Simulation summary

Calculations on an isolated pair of neutral Ca and Sr atoms (lowest electronic state found, relative to the separate atoms) with scalar-relativistic MP2 (remark: not checked against measurements) yield an interaction energy at a separation of 1.5 Å of 26.12 eV, an interaction energy at a separation of 1.6 Å of 19.37 eV, an interaction energy at a separation of 1.8 Å of 11.26 eV, an interaction energy at a separation of 2 Å of 7.172 eV, an interaction energy at a separation of 2.2 Å of 4.889 eV and an interaction energy at a separation of 2.4 Å of 3.687 eV.